DFT results

rev-vdW-DF2 gives single W atom on S-deficient freestanding monolayer 1H-TaS2, one S atom removed from the top surface (saddle-point geometry for through-sheet diffusion) a vertical displacement from the sheet midplane, upward positive of -0.90 Å, a Bader charge of W of 0.88 e, a Hirshfeld-partitioned spin magnetization on W of 0.00 μB, a total spin moment M_tot of 0 μB, a r_min(W–S) of 2.35 Å and a r_min(W–Ta) of 2.67 Å.
HSE06 gives a Co substitutional on Mo in 2H-molybdenum disulfide (P6_3/mmc, No. 194) (remark: less sure for a partly filled d or f shell; this method missed its lab check) a (0/−1) thermodynamic transition level above the valence band edge of 0.38 eV, a (0/−1) thermodynamic transition level below the conduction band edge of 1.07 eV, a (−1/−2) thermodynamic transition level above the valence band edge of 1.00 eV and a (−1/−2) thermodynamic transition level below the conduction band edge of 0.45 eV.
r2SCAN gives an O atom (bonded to 1 In and 2 Ga; 3.63 Å from the defect) at interstitial H (charge -1; as a hydroxyl; nearest metals In at 2.6 Å, Ga at 2.6 Å, Ga at 3.1 Å, In at 3.3 Å and Ga at 3.4 Å) in low-density amorphous structure of InGaZnO4 at 5.53 grams per cubic centimetre (remark: not checked against measurements; a learned potential made the glass; metals trap two of the electrons, and in HSE06 such forms are almost never as stable as charge +1; without the cell's charged background, about 0.2 eV higher per unit of positive charge; with the core hole its sign may differ) an O 1s binding energy shift in the initial-state approximation, relative to the O mean in the pristine film of 0.35 eV and an initial-state chemical shift of the O 1s XPS binding energy from the same atom's defect-free value of -0.05 eV.
r²SCAN+rVV10 predicts that BCl3 on bare alpha-Al2O3(0001) (adsorbed as the whole molecule, 0.73 per square nanometre) (remark: not checked against measurements; at best metastable, as a reacted form is lower in r2SCAN+rVV10; a bond of the surface opens) has an Ead (negative values indicate attraction to the surface) of -2.08 eV.
LAK + Boltzmann transport with a constant mean free path gives intermetallic KAu4Sn6 (Fddd, No. 70) (relaxed using the r2SCAN functional, a the shortest axis and c the longest) (remark: not checked against measurements) a transverse Lorentz-force magnetoresistance Δρ/ρ (mean over three axes, B × MFP = 100 T nm) of 7.4 %, a transverse Lorentz-force magnetoresistance Δρ/ρ (mean over three axes, B × MFP = 1000 T nm) of 130 %, an orbital Δρ∥/ρ0 averaged over three axes at Bℓ = 100 T·nm of 3.7 % and an orbital Δρ∥/ρ0 averaged over three axes at Bℓ = 1000 T·nm of 34 %.
rev-vdW-DF2 gives CHNH* dissociation to CH* + NH* on Mo3Si(110)-Si (remark: this method missed its lab check) a forward activation barrier from the adsorbed reactant of 0.95 eV.
HSE06 gives Se on W's site in free-standing monolayer WSSe (Janus 2H) (remark: not checked against measurements) a formation energy when neutral (from solid Se and bcc W) of 6.17 eV.
DLPNO-CCSD(T)/CBS//B3LYP-D4 plus ωB97M-V/SMD solvation gives the aqueous cleavage of the Si-Si bond of Si(SiH3)(OH)2-SiH3 (a cluster model of silicon) by water (3 further explicit waters, in pure water, direct path with no adduct) (remark: this method missed its lab check) a ΔG(separated reactants → reactant complex) at 25 °C of 11.9 kJ mol⁻¹, a free energy of the first transition state (Si–O bond formation, Si–Si bond breaking and hydrogen transfer) with respect to the isolated reactants at 25 °C of 100.7 kJ mol⁻¹, a Gibbs energy with respect to the infinitely separated reactants of the intermediate with the bond cleaved and a new group attached to the centre at 25 °C of 86.7 kJ mol⁻¹, a Gibbs free energy change from the isolated reactants to the second transition state (hydrogen transfer) at 25 °C of 87.1 kJ mol⁻¹ and a ΔG(separated reactants → product complex) at 25 °C of -94.2 kJ mol⁻¹.
B2GP-PLYP-D3(BJ)//ωB97X-D3(BJ) predicts that gaseous AlH2(OSiMe3) (name: dihydrido(trimethylsiloxo)aluminium) (remark: not checked against measurements) has a vertical IP of 10.01 eV, an adiabatic ionisation potential (AIP) of 9.09 eV, an EA_ad of 0.15 eV and a vertical electron detachment energy of the anion of 1.11 eV.
scalar-relativistic r²SCAN gives a pair of neutral Al and La atoms in vacuum (lowest electronic state found, interaction energy divided by the bare nuclear Coulomb repulsion) (remark: not checked against measurements; r2SCAN's free La atom has a configuration that isn't the lowest in CCSD(T)) a screening function χ at an internuclear separation of 0.9 Å of 0.0162, a screening function χ at an internuclear separation of 1 Å of 0.0125, a screening function χ at an internuclear separation of 1.1 Å of 0.00984, a screening function χ at an internuclear separation of 1.2 Å of 0.00764, a screening function χ at an internuclear separation of 1.3 Å of 0.00574 and a screening function χ at an internuclear separation of 1.4 Å of 0.00417.
r²SCAN+rVV10 gives acetic acid adsorbed on Si0.5Ge0.5(100)-(2×1), with one H on each dimer atom (adsorbed as the whole molecule, 0.82 per square nanometre) (remark: one random arrangement of the alloy; at best metastable, as a reacted form is lower in r2SCAN+rVV10) an E_def(surface) of 0.01 eV, a deformation energy of the adsorbate of 0.01 eV, an interaction energy of the deformed adsorbate and surface of -0.40 eV and a ΔEc,nl on adsorption (nonlocal dispersion term) of -0.21 eV.
r²SCAN with HSE06 band edges gives As on O's site in ceria (CeO2) (Fm-3m) (remark: a lower state may be missing; a further charge may be stable; this method missed its lab check) a lower limit of the stable charge states of 1 e.